the aqueous reaction H2O2 + Al(OH)2(NHAlCl2(H2O))(H2O) → AlCl2(OOH)(H2O) + Al(OH)2(NH2)(H2O) (undissociated molecules at 1 mol/L in pure water, no explicit solvent) was studied in ωB97M-V/C-PCM//B3LYP-D4 (remark: checked against only a few measurements), where its Gibbs free energy of reaction at 25 °C equals -0.7 kJ/mol.

Within LAK on r²SCAN geometries, an O atom (bonded to 1 Ga and 2 Zn; to 1 Ga and 3 Zn without the defect; 2.89 Å from the defect) at an O vacancy (charge 0; the missing O was bonded to 1 Ga and 3 Zn; nearest metals Zn at 1.4 Å, Zn at 1.8 Å, Zn at 1.8 Å, Ga at 3.2 Å and Zn at 3.2 Å) in a-Ga-Zn-O (cation ratio Ga:Zn = 1:2) (remark: such values missed their lab check; a learned potential made the glass; includes a lasting rearrangement of the glass; the sign means little, as η is near 1) is found to have a ¹⁷O quadrupolar coupling constant C_Q of -3.65 MHz.

N on Se's site in MgZn7Se8 (F-43m) (an ordered alloy, on the 16e site with 3 Zn + 1 Mg neighbours at a mean 2.47 Å) was studied in DFT-r2SCAN, where its number of unpaired electrons in the 0 charge state equals 1 and its number of unpaired electrons in the -1 charge state equals 0.0.

a shorted capacitor of polar (Pca21) Hf0.5Zr0.5O2 (111) between Ir(111) electrodes (6 cation planes thick, ordered alloy, fcc Ir strained to fit the film, abrupt single-domain model, polarization counted from cubic fluorite, with 1/2 O removed and 1/2 F added for each outermost cation at its top interface, polarized toward the top interface) was studied in LDA on r²SCAN+rVV10 geometries (remark: not checked against measurements; includes any change in the interface's reconstruction), where its energy change from the stoichiometric interface (relative to O2 and F2 at 0 K, uncorrected) equals -0.47 eV per O replaced.

Al randomly substituted for Y in YAl (Cmcm, No. 63) (12% of Y sites, equivalent to 6.2 per 100 total lattice sites) was studied in r²SCAN on PBEsol geometries (remark: even the perfect host changes shape in PBEsol, so it may not keep this structure; the lattice partly rebuilt itself on relaxing; a cell changed shape, which a film might not allow), where its approximate relative contribution of yttrium to the PDOS at EF equals 90 % and its approximate relative contribution of aluminum to the PDOS at EF equals 10 %.

Within r²SCAN + one-dimensional multiphonon theory with HSE06 coupling, the complex formed by a tin-on-silicon substitution and a silicon vacancy defect in alpha-quartz SiO2 (P3_221, No. 154) (net magnetization 0 μB (q = 0), 1 μB (q = -1)) (remark: a lower electronic state was found; the same atoms are lower as another defect; the carrier changes its orbital on the way; one vibration describes it poorly; from an extrapolated curve; such values missed their lab check badly, and real capture can be far faster) is found to have an electron capture cross-section σn at room temperature via direct multiphonon emission, defect charge q = 0 before capture of 6.8e-17 cm².

Within ωB97M(2) with measured sublimation enthalpies and rev-vdW-DF2's formation energy of the solid, the reaction 2 Ni(EtCp)2(g) + 3 Al(C2H5)3(g) → Ni2Al3(s) + 4 cyclo[C(CHCH3)CHCHCHCH](g) + 9 C2H4(g) + 13/2 H2(g) (remark: the same calculation in ωB97M-V missed its lab check) is found to have a ΔrH(298 K) of 9.40 eV.

the surface reaction Al(CH3)2Cl2_ads → Al(CH3)Cl2_ads + CH3_ads at the Al/Ru-terminated (110) surface of RuAl was studied in harmonic transition-state theory on r²SCAN+rVV10//rev-vdW-DF2 (remark: the same calculation in rev-vdW-DF2 missed its lab check on barriers; the slab's lower magnetic state isn't used; further bonds break past the saddle), where its log10 of the reverse rate constant in s⁻¹ at 300 °C, per site at unit coverages equals 6.7.

Within LAK on r²SCAN geometries, InAlP2 in space group P-4m2 doped to 1.4×10²¹ cm⁻³ with Si on the P sublattice (6.25% of sites) (chemically ordered alloy, periodic neutral impurities, r2SCAN lattice of the undoped host, spin-orbit coupling neglected) (remark: not checked against measurements) is found to have an energy of the VBM above the Fermi level for the undoped host at the same hole concentration, assuming rigid bands of 0.282 eV and a Fermi-level density of states N(EF) for the same number of holes in rigid host bands of 9.7e+21 per eV per cm³.

Within r²SCAN+rVV10, NO adsorbed at the bare (0001) face of β-Si3N4 (undissociated, 0.67 molecules/nm²) (remark: the surface is metastable, as it has a lower form) is found to have a length of the shortest adsorbate-to-surface O-Si bond of 1.74 Å, a min d(N–N) (adsorbate–substrate) of 1.27 Å and a largest-magnitude change in N-O bond length on adsorption (signed) of 0.177 Å.

W-Si divacancy in WSi2 (I4/mmm) was studied in DFT-PBEsol (remark: not checked against measurements; may not be converged with the cell's size), where its association energy (Si vacancy and W vacancy, positive = bound) equals 0.35 eV.

W-site Cr in free-standing 2H-WTe2 single layer was studied in dielectric-dependent range-separated hybrid r²SCAN (remark: a charge is only barely stable; such values missed their lab check), where its charge-state transition level (+/0) referenced to the VBM equals 0.11 eV, its donor ionization energy (+/0) equals 1.79 eV and its absolute (+1/0) transition level (vacuum level = 0) equals -5.09 eV.

an isolated slab of 6 cation layers cleaved from bulk Fm-3m fluorite CeO2 parallel to (100) (pristine surfaces, ε_biaxial = -2%) was studied in r²SCAN+rVV10 (remark: not checked against measurements; the k-mesh can miss a band edge), where its VBM depth below the mean vacuum level of the two faces equals 7.37 eV, its χ (mean of both faces) equals 5.37 eV and its calculated VBM–CBM gap (counting any surface states) equals 2.00 eV.

The complex formed by a carbon interstitial defect and an aluminum vacancy defect in Al3Hf (I4/mmm, No. 139) (vacancy on the 4d Al site, in a hole beside the vacant site, D022 structure) was studied in RPBE + defect scattering theory (remark: not checked against measurements), where its orientationally averaged specific residual resistivity (dilute limit) equals 26.1 μΩ cm per at.%.

Within r²SCAN+rVV10, the reaction NH* → N* + H* (decomposition of an adsorbed fragment; the group's H moves to a surface Ge atom that is two bonds from its site) bridging the two atoms of one dimer (Ge and Ge) on (001)-(2×1) surface of Ge, clean away from the reaction site (surface cell area 2.56 nm²) (remark: not checked against measurements; a state with two lone dangling bonds may have a lower, spin-polarized form; other bonds change too; the surface rearranged as it relaxed) is found to have a ΔrE of 0.59 eV.

IM2 (aqueous Si–O cleavage by HF2⁻, SiF3-OSi(OH)3 cluster model of SiO2) (2 further explicit waters, etchant at 1 mol/L, associative path; at this point: adduct) was studied in ωB97M-V/SMD//B3LYP-D4, where its Wiberg bond order (WBO) of the silicon–oxygen bond to the leaving group equals 0.55, its IAO charge on the central Si atom equals 1.99 e and its partial charge on the leaving oxygen from intrinsic atomic orbital analysis equals -1.04 e.

Within r²SCAN+rVV10, an Pt self-adatom at a close-packed step on Pt(100) (remark: this method missed its lab check on barriers; the program warned about an electronic state) is found to have a terrace hopping barrier, upper terrace of 1.082 eV, an edge-diffusion activation barrier at the lower step edge (hop mechanism) of 0.721 eV, a descent saddle-point energy for the hop mechanism, relative to the upper-edge adsorption site of 1.251 eV, an ES barrier for descent by hopping, E_saddle(step) − E_saddle(terrace) of 0.113 eV, a step-edge exchange barrier for downward transport, referenced to the adatom at the upper edge of 0.944 eV and an additional step-edge barrier for exchange descent, taken as descent saddle energy minus terrace saddle energy of -0.193 eV.

Within rev-vdW-DF2, the reaction SiH3Cl* → SiH2Cl* + H* on Si-terminated TaSi2(10-12) precovered with 9.2 Cl per nm² (1.53 nm² cell) (remark: this method missed its lab check on clean surfaces' barriers; the layer has a lower arrangement that the search missed; the barrier may be too high, as the path starts above the reactants' lowest state; the surface itself rearranges; counts from the reactant's rearranged layer; the top may be too high, as its layer is in a higher form than the reactant's; may include a further rebuilding of the surface; the layer is metastable; it binds differently on the clean surface) is found to have a transition-state destabilisation relative to the clean surface, both energies referenced to the gas (positive = less stable) of 2.24 eV.

Within r²SCAN+rVV10, the band of the antisymmetric Ir-O stretch of O bonded to three Ir (2 modes per cell) at the reacting site after the step MoO2Cl2 → MoOCl2* + O* on clean Ir(111) (1.0 nm² supercell) (remark: such values missed their lab check in r2SCAN+rVV10; the product may have lower forms) is found to have an intensity-weighted band center in the harmonic approximation of 373 1/cm.

Within DD-r²SCAN, the complex formed by an indium vacancy defect and a hydrogen interstitial defect in InGaZnO4 (P2/m, No. 10) (cation-ordered structure, In site coordinated by 6 O, average distance 2.19 Å, total magnetic moment 2 μB for q = +2 and 1 μB for q = +1) (remark: the same atoms are lower as another defect; such values missed their lab check) is found to have a Franck–Condon relaxation energy in charge state +1 after a vertical transition from charge state +2 of 2.17 eV.

Within DFT-r2SCAN, an O atom (bonded to 2 In and 1 Ga; 2.58 Å from the defect) at two interstitial H from a split H2 (charge 0; as one H on metal and a hydroxyl; the metals nearest to either H are In at 1.8 Å, Ga at 2.6 Å, In at 2.7 Å, In at 2.7 Å and In at 2.8 Å) in a-In-Ga-O (cation ratio In:Ga = 2:1) (remark: such values missed their lab check; a learned potential made the glass) is found to have a ¹⁷O quadrupolar coupling constant C_Q of 4.51 MHz and an asymmetry ηQ of the quadrupole coupling tensor of 0.09.

A surface Ga atom (bonded to 3 N, and to O of the adsorbate; 0.1 Å below the adsorbate-free surface's top heavy atom) beside adsorbed atomic O on clean (10-10) surface of GaN (adsorbate coverage of 1.01 per nm²) was studied in r²SCAN+rVV10, where its shortest Ga–N bond length equals 1.89 Å, its distance from Ga to its farthest bonded N neighbor equals 1.96 Å and its bond length between surface Ga and adsorbate O equals 1.83 Å.

Within DFT (LDA), polar orthorhombic Hf0.5Zr0.5O2 (Pca2₁) with N on 3.12% of anion sites, charge-compensated by vacancies on 1.56% of O sites (εxx = εyy = -2% referred to the polar phase's (001) plane, this phase's own lowest-energy orientation, one SQS realization, Hf16Zr16O61N2) (remark: not checked against measurements) is found to have a minimum pseudocubic lattice parameter of 4.899 Å, an intermediate pseudocubic lattice parameter of 5.090 Å and a longest pseudocubic lattice constant of 5.219 Å.

The complex formed by a phosphorus vacancy defect and a hydrogen interstitial defect in 3C-GaP (charge +1, spin 1/2, about Cs symmetry, nucleus: P with 4 Ga at 2.34 to 2.36 Å, 2.34 Å from the atom with the most spin) was studied in DFT-HSE06 (remark: this charge is never the stable one; the isotropic part lacks core polarization), where its smallest-magnitude principal value of the ³¹P hyperfine tensor equals 81.7 MHz, its ³¹P hyperfine parameter Ayy (principal value of intermediate magnitude) equals 85.8 MHz and its largest-magnitude principal value of the ³¹P hyperfine tensor equals 144 MHz.

Within r²SCAN with HSE06 band edges, a gold-on-indium substitution in InAl3As4 (P-43m, No. 215) (chemically ordered alloy, elemental reservoirs (Δμi = 0 for all species)) (remark: not checked against measurements) is found to have an E_form (EF at midgap) of 2.13 eV and a thermodynamically stable charge state at EF = E_VBM + Eg/2 of -1 e.

a Ge dangling bond (backed by three O) after F addition, near the GeO2/Ge(001) interface (within non-crystalline GeO2, 3.6 Å from interface no. 2) was studied in DFT-HSE06 (remark: one site in one model), where its total spin moment in charge state 0 equals 0.00 μB, its distance from the F atom to its nearest bonded neighbor, Ge, in the 0 charge state equals 1.708 Å and its IAO charge of the F atom, charge state 0 equals -0.52 e.

Au migration by the vacancy mechanism in V2AlC (P63/mmc) (on Al's site, paired with a vacancy of Al) was studied in optB86b-vdW on r²SCAN geometries (remark: the same calculation in r2SCAN missed its lab check), where its Ea for diffusion at constant cv equals 0.71 eV.

Within DFT-PBEsol, an ordered alloy with Zr on 1 of 16 Mo sites in Mo (Im-3m) (neutral Mo15Zr cell of symmetry Pm-3m, in tension along [100], other stresses relaxed) is found to have a true stress σ at a tensile strain of 12.5% of 27.7 GPa and a true stress σ at a tensile strain of 15% of 27.0 GPa.

In-substituted BaTiO3 perovskite (2 In replacing Ti, 1 O vacancy, 8-f.u. cell) (most stable configuration found, fully relaxed, P1 symmetry, pseudocubic a ≤ b ≤ c, clamped single-domain values at 0 K) was studied in DFT-PBEsol (remark: the same calculation in r2SCAN+rVV10 missed its lab check; the cell is polar, so this may be a frozen ferroelectric's response), where its large-signal permittivity along c over ±1 MV/cm equals 36.5, its P(1 MV/cm) − P(0) along c in the stiffer sense equals 2.69 μC cm⁻², its charged energy density at 1 MV/cm along c, in the less polarisable sense equals 1.32 J/cm³, its induced polarization at 1 MV/cm in the softer direction along the c axis equals 3.60 μC cm⁻² and its stored energy density at 1 MV/cm along c (softer field polarity) equals 1.98 J/cm³.

Within HSE06 on r²SCAN geometries, Pmc21 MgZnO2 doped with 1.3×10^21 cm^-3 W on Mg sites (6.25% substitution) (ordered alloy, charge-neutral dopants repeated periodically, cell at the pristine-host r2SCAN lattice, dopant site symmetry m (Cs), spin-orbit omitted) (remark: not checked against measurements; another form is close in energy, and other methods may prefer it) is found to have a calculated centre of gravity of the majority-spin impurity band in the band gap above the top of the valence band of 2.80 eV, a calculated offset from the valence band maximum to the bottom of the majority-spin in-gap dopant band of 2.58 eV, a calculated upper limit of the majority-spin band of impurity gap states above the valence-band maximum (VBM) of 2.94 eV, an occupation of the spin-up (majority) impurity band in the bandgap of 100 %, an in-gap IB weight on W (majority spin, ↑) of 61 % and a total projected weight on W's neighbors of the in-gap impurity states in the majority spin channel of 18 %.

The recoil ejection of W from the surface of surface obtained by adding 4.7 H atoms per nm² to bare W(110) (W kicked along the outward surface normal with 11.54 eV, bonded by 10 W-W and 2 W-H bonds, 1.11 Å beneath the topmost atom, 0.85 nm² supercell, T = 0 K, single trajectory) was studied in r²SCAN molecular dynamics, where its potential energy gained by the system at time 161.42 fs equals 9.86 eV, its potential energy gained by the system at time 210.32 fs equals 10.10 eV and its potential energy gained by the system at time 271.33 fs equals 10.26 eV.

An O atom (bonded to 4 Hf at 2.09 to 2.51 Å; 1.9 Å into the amorphous HfO2 from the interface) in a stack of a-HfO2 on a-In3GaZn2O8 was studied in HSE06 ΔSCF (remark: atoms' shifts narrowly missed their lab check; one small model of the interface), where its O 1s CLS vs. mean BE inside a-HfO2 equals 0.12 eV.